First-principles data

ZrP2O6F2 (P-3m1)
functional: SevenNet-0+D3(BJ) (machine-learned potential)
E_form: -2.75 eV atom⁻¹